Relaxed structures from a DFT study of NiH(tmeda)Cl adsorbed on Al-terminated NiAl(100)

They can include metastable forms and reference structures, such as a clean host or a free molecule. Learned potentials proposed many of the starting structures, and made any amorphous part.

A slab (Al72C6ClH17N2Ni55), relaxed in rev-vdW-DF2 with the first 72 atoms held:
153
Lattice="12.2214 0 0 0 12.2214 0 0 0 27.5" pbc="T T F"
Al 2.037 0 6
Al 6.111 0 6
Al 10.184 0 6
Al 0 2.037 6
Al 4.074 2.037 6
Al 8.148 2.037 6
Al 2.037 4.074 6
Al 6.111 4.074 6
Al 10.184 4.074 6
Al 0 6.111 6
Al 4.074 6.111 6
Al 8.148 6.111 6
Al 2.037 8.148 6
Al 6.111 8.148 6
Al 10.184 8.148 6
Al 0 10.184 6
Al 4.074 10.184 6
Al 8.148 10.184 6
Ni 0 0 7.44
Ni 4.074 0 7.44
Ni 8.148 0 7.44
Ni 2.037 2.037 7.44
Ni 6.111 2.037 7.44
Ni 10.184 2.037 7.44
Ni 0 4.074 7.44
Ni 4.074 4.074 7.44
Ni 8.148 4.074 7.44
Ni 2.037 6.111 7.44
Ni 6.111 6.111 7.44
Ni 10.184 6.111 7.44
Ni 0 8.148 7.44
Ni 4.074 8.148 7.44
Ni 8.148 8.148 7.44
Ni 2.037 10.184 7.44
Ni 6.111 10.184 7.44
Ni 10.184 10.184 7.44
Al 2.037 0 8.881
Al 6.111 0 8.881
Al 10.184 0 8.881
Al 0 2.037 8.881
Al 4.074 2.037 8.881
Al 8.148 2.037 8.881
Al 2.037 4.074 8.881
Al 6.111 4.074 8.881
Al 10.184 4.074 8.881
Al 0 6.111 8.881
Al 4.074 6.111 8.881
Al 8.148 6.111 8.881
Al 2.037 8.148 8.881
Al 6.111 8.148 8.881
Al 10.184 8.148 8.881
Al 0 10.184 8.881
Al 4.074 10.184 8.881
Al 8.148 10.184 8.881
Ni 0 0 10.321
Ni 4.074 0 10.321
Ni 8.148 0 10.321
Ni 2.037 2.037 10.321
Ni 6.111 2.037 10.321
Ni 10.184 2.037 10.321
Ni 0 4.074 10.321
Ni 4.074 4.074 10.321
Ni 8.148 4.074 10.321
Ni 2.037 6.111 10.321
Ni 6.111 6.111 10.321
Ni 10.184 6.111 10.321
Ni 0 8.148 10.321
Ni 4.074 8.148 10.321
Ni 8.148 8.148 10.321
Ni 2.037 10.184 10.321
Ni 6.111 10.184 10.321
Ni 10.184 10.184 10.321
Al 0.011 10.169 11.741
Al 6.105 0.005 11.795
Al 10.185 0.03 11.767
Al 4.069 2.039 11.768
Al 8.152 2.048 11.792
Al 12.215 2.047 11.801
Al 2.015 4.059 11.784
Al 6.122 4.08 11.795
Al 10.191 4.071 11.81
Al 4.091 6.115 11.768
Al 8.157 6.112 11.794
Al 12.199 6.088 11.779
Al 10.188 8.117 11.763
Al 2.048 8.16 11.756
Al 6.104 8.153 11.788
Al 4.082 10.188 11.787
Al 8.132 10.182 11.753
Al 2.04 12.22 11.771
Ni 2.047 6.128 13.095
Ni 10.197 10.173 13.147
Ni 8.164 8.187 13.187
Ni 12.22 8.154 13.214
Ni 2.022 10.152 13.239
Ni 8.17 12.184 13.173
Ni 12.2 12.157 13.171
Ni 4.064 0.016 13.259
Ni 2.091 2.041 13.281
Ni 6.046 2.07 13.27
Ni 4.068 4.063 13.284
Ni 8.187 4.099 13.3
Ni 6.079 6.1 13.279
Ni 4.078 8.169 13.296
Ni 6.112 10.201 13.322
Ni 10.195 2.083 13.418
Ni 12.147 4.054 13.399
Ni 10.216 6.086 13.368
Al 0.071 1.931 14.598
Al 8.102 1.984 14.557
Al 2.031 4.141 14.608
Al 4.008 6.112 14.622
Al 0.101 6.154 14.601
Al 8.125 6.182 14.611
Al 2.028 8.117 14.633
Al 6.143 8.145 14.639
Al 10.18 8.186 14.607
Al 4.052 10.221 14.642
Al 8.198 10.195 14.631
Al 12.198 10.17 14.623
Al 2.005 12.174 14.595
Al 10.183 12.168 14.626
Al 6.145 0.021 14.668
Al 4.056 2.022 14.694
Al 6.126 4.114 14.677
Al 10.142 4.093 14.824
Ni 6.249 2.071 16.015
H 6.129 3.727 16.335
H 9.175 1.61 16.93
Cl 3.935 1.834 16.954
H 8.075 4.073 17.019
N 10.187 4.101 17.057
H 11.321 5.902 17.097
H 0.039 3.737 17.249
H 9.551 6.131 17.172
H 11.257 2.263 17.264
H 7.823 11.947 17.356
C 10.385 5.503 17.517
C 11.315 3.305 17.607
C 8.876 3.654 17.648
N 7.282 1.719 17.835
C 8.709 2.141 17.78
C 7.263 0.267 18.131
H 6.224 12.135 18.135
H 8.796 4.115 18.648
H 10.441 5.527 18.619
H 9.214 1.783 18.702
H 11.297 3.334 18.711
H 6.5 3.492 18.715
C 6.597 2.424 18.944
H 7.726 0.07 19.118
H 5.59 2.009 19.06
H 7.159 2.29 19.889

A slab (Al72C6ClH17N2Ni55), relaxed in rev-vdW-DF2 with the first 72 atoms held:
153
Lattice="12.2214 0 0 0 12.2214 0 0 0 27.5" pbc="T T F"
Al 2.037 0 6
Al 6.111 0 6
Al 10.184 0 6
Al 0 2.037 6
Al 4.074 2.037 6
Al 8.148 2.037 6
Al 2.037 4.074 6
Al 6.111 4.074 6
Al 10.184 4.074 6
Al 0 6.111 6
Al 4.074 6.111 6
Al 8.148 6.111 6
Al 2.037 8.148 6
Al 6.111 8.148 6
Al 10.184 8.148 6
Al 0 10.184 6
Al 4.074 10.184 6
Al 8.148 10.184 6
Ni 0 0 7.44
Ni 4.074 0 7.44
Ni 8.148 0 7.44
Ni 2.037 2.037 7.44
Ni 6.111 2.037 7.44
Ni 10.184 2.037 7.44
Ni 0 4.074 7.44
Ni 4.074 4.074 7.44
Ni 8.148 4.074 7.44
Ni 2.037 6.111 7.44
Ni 6.111 6.111 7.44
Ni 10.184 6.111 7.44
Ni 0 8.148 7.44
Ni 4.074 8.148 7.44
Ni 8.148 8.148 7.44
Ni 2.037 10.184 7.44
Ni 6.111 10.184 7.44
Ni 10.184 10.184 7.44
Al 2.037 0 8.881
Al 6.111 0 8.881
Al 10.184 0 8.881
Al 0 2.037 8.881
Al 4.074 2.037 8.881
Al 8.148 2.037 8.881
Al 2.037 4.074 8.881
Al 6.111 4.074 8.881
Al 10.184 4.074 8.881
Al 0 6.111 8.881
Al 4.074 6.111 8.881
Al 8.148 6.111 8.881
Al 2.037 8.148 8.881
Al 6.111 8.148 8.881
Al 10.184 8.148 8.881
Al 0 10.184 8.881
Al 4.074 10.184 8.881
Al 8.148 10.184 8.881
Ni 0 0 10.321
Ni 4.074 0 10.321
Ni 8.148 0 10.321
Ni 2.037 2.037 10.321
Ni 6.111 2.037 10.321
Ni 10.184 2.037 10.321
Ni 0 4.074 10.321
Ni 4.074 4.074 10.321
Ni 8.148 4.074 10.321
Ni 2.037 6.111 10.321
Ni 6.111 6.111 10.321
Ni 10.184 6.111 10.321
Ni 0 8.148 10.321
Ni 4.074 8.148 10.321
Ni 8.148 8.148 10.321
Ni 2.037 10.184 10.321
Ni 6.111 10.184 10.321
Ni 10.184 10.184 10.321
Al 0.001 6.1 11.746
Al 4.09 2.036 11.76
Al 8.158 2.036 11.783
Al 12.201 2.018 11.779
Al 2.037 4.085 11.753
Al 6.099 4.079 11.78
Al 10.189 4.053 11.765
Al 4.072 6.112 11.779
Al 8.138 6.124 11.753
Al 6.105 8.14 11.774
Al 2.042 8.15 11.787
Al 10.173 8.183 11.788
Al 4.073 10.173 11.777
Al 8.159 10.199 11.814
Al 12.215 10.193 11.799
Al 2.01 12.206 11.78
Al 6.138 12.217 11.785
Al 10.207 12.22 11.802
Ni 2.039 2.054 13.099
Ni 8.156 4.104 13.154
Ni 12.209 4.073 13.22
Ni 2.01 6.084 13.225
Ni 10.197 6.108 13.183
Ni 12.204 8.09 13.196
Ni 4.075 12.209 13.202
Ni 8.239 0.052 13.285
Ni 6.085 2.043 13.284
Ni 4.059 4.06 13.264
Ni 6.097 6.134 13.298
Ni 4.087 8.143 13.3
Ni 8.123 8.131 13.25
Ni 6.066 10.133 13.263
Ni 2.094 10.2 13.293
Ni 10.227 2.022 13.354
Ni 10.182 10.263 13.431
Ni 12.177 12.216 13.392
Al 2.063 0.075 14.621
Al 4.015 2.011 14.621
Al 0.099 2.081 14.632
Al 8.131 2.125 14.605
Al 2.02 4.04 14.63
Al 6.125 4.095 14.637
Al 10.17 4.101 14.623
Al 4.023 6.091 14.613
Al 8.185 6.087 14.587
Al 12.203 6.099 14.627
Al 2.027 8.107 14.634
Al 10.163 8.129 14.629
Al 0.066 10.09 14.571
Al 8.092 10.19 14.634
Al 6.139 12.218 14.564
Al 6.12 8.131 14.689
Al 4.056 10.207 14.703
Al 10.165 0.05 14.829
Ni 6.105 10.351 16.025
H 4.457 10.316 16.363
H 7.684 0.674 16.869
Cl 6.27 8.012 16.939
H 0.111 11.903 17.033
H 11.37 10.388 17.136
H 8.905 10.524 17.085
N 10.225 12.178 17.075
H 5.354 0.86 17.276
H 11.268 1.782 17.314
H 9.501 1.953 17.335
C 11.446 11.432 17.479
C 10.334 1.318 17.664
C 9.067 11.44 17.684
C 7.782 0.029 17.761
N 6.555 11.416 17.834
C 5.423 0.121 18.088
H 4.487 11.773 18.118
H 7.808 0.694 18.648
H 11.539 11.438 18.58
H 9.377 11.126 18.698
H 10.352 1.252 18.767
H 7.433 9.748 18.823
H 5.571 0.654 19.047
C 6.641 10.488 18.983
H 5.69 9.95 19.076
H 6.837 11.052 19.916

A slab (Al72C6ClH17N2Ni55), relaxed in rev-vdW-DF2 with the first 72 atoms held:
153
Lattice="12.2214 0 0 0 12.2214 0 0 0 27.5" pbc="T T F"
Al 2.037 0 6
Al 6.111 0 6
Al 10.184 0 6
Al 0 2.037 6
Al 4.074 2.037 6
Al 8.148 2.037 6
Al 2.037 4.074 6
Al 6.111 4.074 6
Al 10.184 4.074 6
Al 0 6.111 6
Al 4.074 6.111 6
Al 8.148 6.111 6
Al 2.037 8.148 6
Al 6.111 8.148 6
Al 10.184 8.148 6
Al 0 10.184 6
Al 4.074 10.184 6
Al 8.148 10.184 6
Ni 0 0 7.44
Ni 4.074 0 7.44
Ni 8.148 0 7.44
Ni 2.037 2.037 7.44
Ni 6.111 2.037 7.44
Ni 10.184 2.037 7.44
Ni 0 4.074 7.44
Ni 4.074 4.074 7.44
Ni 8.148 4.074 7.44
Ni 2.037 6.111 7.44
Ni 6.111 6.111 7.44
Ni 10.184 6.111 7.44
Ni 0 8.148 7.44
Ni 4.074 8.148 7.44
Ni 8.148 8.148 7.44
Ni 2.037 10.184 7.44
Ni 6.111 10.184 7.44
Ni 10.184 10.184 7.44
Al 2.037 0 8.881
Al 6.111 0 8.881
Al 10.184 0 8.881
Al 0 2.037 8.881
Al 4.074 2.037 8.881
Al 8.148 2.037 8.881
Al 2.037 4.074 8.881
Al 6.111 4.074 8.881
Al 10.184 4.074 8.881
Al 0 6.111 8.881
Al 4.074 6.111 8.881
Al 8.148 6.111 8.881
Al 2.037 8.148 8.881
Al 6.111 8.148 8.881
Al 10.184 8.148 8.881
Al 0 10.184 8.881
Al 4.074 10.184 8.881
Al 8.148 10.184 8.881
Ni 0 0 10.321
Ni 4.074 0 10.321
Ni 8.148 0 10.321
Ni 2.037 2.037 10.321
Ni 6.111 2.037 10.321
Ni 10.184 2.037 10.321
Ni 0 4.074 10.321
Ni 4.074 4.074 10.321
Ni 8.148 4.074 10.321
Ni 2.037 6.111 10.321
Ni 6.111 6.111 10.321
Ni 10.184 6.111 10.321
Ni 0 8.148 10.321
Ni 4.074 8.148 10.321
Ni 8.148 8.148 10.321
Ni 2.037 10.184 10.321
Ni 6.111 10.184 10.321
Ni 10.184 10.184 10.321
Al 0.011 6.109 11.743
Al 2.041 0.007 11.786
Al 10.186 0.015 11.779
Al 0.004 2.04 11.784
Al 4.077 2.006 11.768
Al 8.146 2.037 11.766
Al 2.026 4.063 11.754
Al 6.123 4.09 11.775
Al 10.185 4.08 11.778
Al 4.095 6.123 11.771
Al 8.143 6.119 11.802
Al 2.061 8.144 11.761
Al 6.111 8.133 11.803
Al 10.149 8.159 11.778
Al 4.07 10.176 11.791
Al 8.126 10.177 11.799
Al 12.216 10.2 11.753
Al 6.112 12.2 11.811
Ni 4.053 4.04 13.097
Ni 0.033 4.109 13.227
Ni 2.034 6.112 13.209
Ni 10.253 6.156 13.2
Ni 0.001 8.145 13.154
Ni 1.992 10.169 13.176
Ni 10.191 10.203 13.189
Ni -0.001 0.016 13.294
Ni 4.103 0.018 13.301
Ni 8.164 0.051 13.268
Ni 2.045 2.032 13.292
Ni 6.123 2.03 13.267
Ni 10.172 2.053 13.271
Ni 8.134 4.015 13.266
Ni 6.063 10.114 13.287
Ni 6.134 6.167 13.381
Ni 4.085 8.106 13.356
Ni 8.088 8.134 13.428
Al 4.098 2.078 14.642
Al 12.212 2.085 14.624
Al 2.068 4.08 14.634
Al 6.044 4.072 14.593
Al 10.231 4.107 14.603
Al 4.031 5.993 14.57
Al 8.248 6.03 14.597
Al 0.023 6.145 14.628
Al 1.993 8.156 14.602
Al 10.223 8.189 14.642
Al 12.211 10.15 14.615
Al 3.993 10.197 14.615
Al 8.159 10.226 14.59
Al 2.029 12.188 14.636
Al 8.144 2.053 14.682
Al 6.129 12.177 14.709
Al 10.218 12.214 14.651
Al 6.066 8.155 14.81
Ni 8.187 12.109 16.036
H 9.845 12.165 16.29
Cl 8.08 2.231 16.941
H 5.866 10.198 16.872
N 5.978 8.093 17.027
H 4.326 6.748 17.055
H 3.884 8.48 17.098
H 8.389 9.324 17.147
H 6.564 6.076 17.236
H 7.921 7.23 17.274
C 4.601 7.733 17.464
C 6.885 7.062 17.599
C 6.253 9.459 17.597
C 7.715 9.749 17.909
N 7.999 11.208 17.981
H 10.074 10.789 18.08
H 6.018 11.918 18.316
H 5.661 9.558 18.522
H 9.604 0.193 18.65
H 4.566 7.687 18.567
C 9.319 11.355 18.64
H 6.832 7.075 18.702
C 6.991 11.897 18.82
H 7.983 9.289 18.883
H 7.312 0.711 18.974
H 9.27 10.973 19.679
H 6.896 11.396 19.804
